Calculated properties

Formula, Space group, Method, Remark, Result
Ba2Pd3Tl, "R-3m, No. 166", DFT-r2SCAN, -, formation energy from the elements -0.5 eV/atom
SmRu2Al2B, "P4/mmm, No. 123", DFT-r2SCAN, 4f moments left out, total magnetic moment per atom 0.0 μB/atom